DFT results

According to r²SCAN+rVV10, a film of V$_{3}$B$_{2}$(100) on MgSb$_{2}$O$_{6}$(001) (remark: this method failed a lab check: work of separation) has an interfacial work of separation of 5.01 J m-2.
At the r²SCAN+rVV10 level, Ni(111) in contact with ZrO2-terminated BaZrO$_{3}$(001) shows an interface distance d$_{int}$ of 2.19 Å.
At the r²SCAN+rVV10 level, Fm-3m NaCl(100) on R-3m Sr3P2O8(0001) shows an interfacial work of separation of 0.437 J m-2, a shortest nearest-neighbor distance across the interface of 2.21 Å and an interface dipole of 1.30 eV.
At the HSE06 level, Ruddlesden-Popper SrLa2Al2O7 in I4/mmm shows a computed min. direct gap of 4.68 eV.